Task: estimate the PBEsol result for rock-salt sodium hydride (+2.4% strain applied along the [001] axis).
Answer: CBM effective mass 0.46 m_e

Task: estimate the rev-vdW-DF2 result for monoclinic PbSnBr$_{2}$I$_{2}$ (Pm) (+1.6% equibiaxial strain in (001)).
Answer: CBM effective mass 0.42 m_e

Task: estimate the rev-vdW-DF2 result for rhombohedral ZrTiPtSe$_{6}$ (R3) (keeping the ZrSnPtSe$_{6}$ lattice) (remark: doubtful: the gap is so narrow that the bands may be inverted).
Answer: CBM effective mass 2.16 m_e

Task: estimate the r2SCAN result for As3N5 (Imm2) (+2.4% biaxial strain in the (100) plane).
Answer: CBM effective mass 0.27 m_e